DFT results

Calculations on LaGe (100) [Cmcm] (film 6.8 angstroms in thickness) with r2SCAN yield a N(E) within ~0.2 eV of E_F of 0.899 states/eV per atom.